Simulation summary

According to phonons at Γ and the response to a field (r2SCAN), HfRu₂Si in Fm-3m (temperature: 900, bands: hse06, carriers: holes, doping: 19) has an ε_s (AMSET input) of 53.6 and an effective polar phonon energy of 37 meV. At the Boltzmann equation in PET-MAD, on a structure that the potential relaxed and DFT didn't level, ordered GaSb₀.₈P₀.₂ in I-4 (temperature: 300) shows an average phonon thermal conductivity at 300 K from Boltzmann transport with an ML potential of 18.83 W/mK, a maximum directional lattice thermal conductivity κ_lat at T = 300 K (BTE with MLIP force constants) of 19.11 W/mK, a MLIP-BTE phonon thermal conductivity at 300 K, minimised over all directions of 18.28 W/mK, a ratio of largest to smallest principal lattice thermal conductivity at 300 K from the phonon Boltzmann equation with a machine-learnt potential of 1.05, an isotopically pure mean κ_L at 300 K (MLIP, BTE) of 19.12 W/mK and an average phonon linewidth-to-frequency ratio at 300 K from the Boltzmann transport equation with a machine-learned interatomic potential of 0.47 %. At the r2SCAN level, a (101) slab of TcYB₂ in Pnma shows a WF of 2.69 eV. According to r2SCAN+rVV10, Ga₅Si₂As₅Se₄ in C2 has a total magnetic moment per atom of 0.00 μ_B/atom. According to PBEsol, K2Li2Ba4Ag4Po3Te9 in Pmm2 has a compression modulus of 33 GPa. At the r2SCAN level, Ga₈Ge in Fmmm shows a second-highest principal plasma energy divided by the highest of 0.95, a flat-surface solar absorptance of 11 %, a luminous transmittance in daylight (200 nm film) of 0.00 %, a plasmonic figure of merit −ε′/ε″ at 555 nm of 1.91, a R(555 nm) of 87 % and a ΔR between polarizations at 555 nm of 2 points. At the r2SCAN+U level, VTaTiO₆ in I4₁md shows a ρ_calc of 6.37 g cm⁻³ and a formation energy with respect to competing phases of 5 meV atom⁻¹. According to r2SCAN, at 0 K, by one route, MnZnO₂ in Pmn2₁ has a spontaneous polarisation of 81.0 μC/cm². At the r2SCAN level, a (001) slab of ordered RbGa₀.₅Al₀.₅Sn₂ in P2₁ (remark: may be polar) shows an E_surf of 0.35 J/m2. According to HSE06, calcite-type GaBO₃ (temperature: 300) has a κ_L along the highest-κ_L direction (BTE, HSE06, 300 K) of 15.86 W/mK, a mean phonon thermal conductivity κ_ph at 300 K for isotopically pure material (Boltzmann transport, HSE06) of 15.94 W/mK, a four-phonon scattering rate normalized to the total rate for heat-carrying phonons at 300 K (BTE at the HSE06 level) of 2.9 %, a phonon mean free path at 50% cumulative lattice thermal conductivity at 300 K (BTE, HSE06) of 34.8 nm, a lattice thermal conductivity along the a axis at 300 K from the Boltzmann transport equation with HSE06 of 15.54 W/mK and a bb component of the lattice thermal conductivity tensor at 300 K (BTE with HSE06 force constants) of 15.54 W/mK. At the HSE06 level, TiRb₂Cs₂O₄ in P-1 shows a calculated minimum direct band gap of 3.75 eV and a calculated band gap including spin-orbit coupling of 3.71 eV. In experiments on SnSO4 (Pnma), the density is 4.15 g/cm³ (experimental, not X-ray). At the r2SCAN+rVV10 level, SnSO₄ in P-1 shows a ρ_calc of 4.24 g cm⁻³, a formation energy with respect to competing phases of 72 meV atom⁻¹ and a cohesive energy E_c of 4.49 eV per atom. According to r2SCAN+U, Sr2W2O7 in C2/c (temperature: 300) (remark: without scattering by spins) has a largest principal value of the r2SCAN+U BTE lattice thermal conductivity tensor at 300 K of 2.05 W/mK, an average lattice thermal conductivity of the isotopically pure crystal at 300 K (BTE, r2SCAN+U) of 1.81 W/mK, a κ_ph,a (300 K, r2SCAN+U BTE) of 1.87 W/mK, a lattice thermal conductivity along the b axis at 300 K (BTE, r2SCAN+U) of 1.51 W/mK and a lattice thermal conductivity along the c axis at 300 K (BTE, r2SCAN+U) of 2.01 W/mK. According to r2SCAN, BeSiP₂ in Pmc2₁ (temperature: 300) has a phonon thermal conductivity along the c axis at 300 K from r2SCAN Boltzmann transport calculations of 97.81 W/mK. According to r2SCAN+rVV10, V₃SbO₁₀ in P4/n has an atomic volume of 11.5 Å³/atom. When GeO2 (P42/mnm) is measured, the refractive index is 2.05 (tetragonal, rutile). When GeO2 (hexagonal, P3121) is measured, the size of the birefringence is 0.04. According to B3LYP, of the electrons alone, at long wavelengths, argutite (GeO₂) has a n_max − n_min of 0.089 and a refractive index (RI) of 1.984. At the PBEsol level, Ir₂PtNaO₆ in Cmmm shows a ρ_calc of 10.12 g cm⁻³, a formation energy with respect to competing phases of 2 meV atom⁻¹ and a density of states at the Fermi level of 0.37 per eV per atom. In experiments on B2O3 (P3121), the density is 2.56 g/cm³ (B2O3-I (hexagonal)) and the cohesive energy is 6.4718 eV per atom (hexagonal, 0 K). According to r2SCAN, B₂O₃-I has a ρ_calc of 2.53 g cm⁻³, a formation energy with respect to competing phases of -1284 meV atom⁻¹ and a cohesive energy E_c of 6.72 eV per atom. According to the Boltzmann equation for a metal (on r2SCAN's electron-phonon coupling, with PBEsol's spin-orbit correction), InZnAc in P6₃mc (spin-orbit: if heavy) has a r2SCAN electron-phonon resistivity at 300 K, SOC-corrected where applicable of 53.29 micro-ohm cm, an electrical resistivity due to phonon scattering at 300 K in the direction of highest conductivity (r²SCAN plus any spin-orbit coupling correction) of 39.47 micro-ohm cm, a ratio of worst-direction to best-direction resistivity in r2SCAN, after any SOC correction of 4.51, a r2SCAN electron mean free path at 300 K, including any spin-orbit correction of 30.4 nm, an electron momentum relaxation time at 300 K (Drude model) of 34.7 fs and a 300 K resistivity of 8-nm-wide square nanowires from r2SCAN, corrected for spin-orbit interaction where applicable of 112.3 micro-ohm cm. According to r2SCAN, Ga₃ZnCdAs₃S₂ in Cmc2₁ has a heat of formation of -0.61 eV per atom. According to r2SCAN, Sn₂Au₃Si₃P₆ in I-43m has an atomic volume of 19.7 Å³/atom. According to r2SCAN, Cu₄B₉Se₉ in P-1 has a ρ_calc of 4.10 g cm⁻³ and a cohesive energy E_c of 4.48 eV per atom. Experiment gives Nb2PbO6 (phase not stated) a density of 6.6 g/cm³ (298 K). At the r2SCAN+rVV10 level, Nb₂PbO₆ in Amm2 shows a ρ_calc of 6.45 g cm⁻³, a formation energy with respect to competing phases of 50 meV atom⁻¹ and a cohesive energy E_c of 6.35 eV per atom. At the r2SCAN level, InSc₂N in P6₃/mmc shows an atomic volume of 17.1 Å³/atom. At the HSE06 level, HfRbON in Pbca shows a calculated minimum direct band gap of 2.97 eV. According to an optimally tuned hybrid (PBE-based), Zn4In2As3I5 in Pmm2 has a tuned fraction of short-range exact exchange of 25.8 % and a Wannier spread Ω of the orbital used for tuning of 3.22 Å². According to phonons at Γ and the response to a field (r2SCAN), CdAg₂GeS₄ in I-42m (temperature: 900, bands: hse06, carriers: holes, doping: 19) has an ε_s (AMSET input) of 9.6 and an effective polar phonon energy of 30 meV. At the a search for other structures (r2SCAN, from learned potentials' guesses) level, Cr3Tc2C4 in R3m shows a ΔE from this crystal to the lowest-energy alternative found by structure search of -22 meV atom⁻¹. At the r2SCAN level, LuVB₂O₆ in R-3 (remark: the magnetic order is undecided) shows a largest atomic magnetic moment of 1.58 Bohr magnetons, a magnetization of 0.23 T and a ferromagnetic stabilization energy relative to the lowest competing magnetic order of 0.0 meV per magnetic atom. At the r2SCAN level, a (013) slab of Al₃Ir₂ in Immm shows an E_surf of 1.84 J/m2. At the r2SCAN level, Be₄SeO₇ in P6₃mc (temperature: 300) shows a phonon thermal conductivity along the c axis at 300 K from r2SCAN Boltzmann transport calculations of 43.85 W/mK. According to r2SCAN, OsRu₃Si₄ in R3 has a heat of formation of -0.59 eV per atom.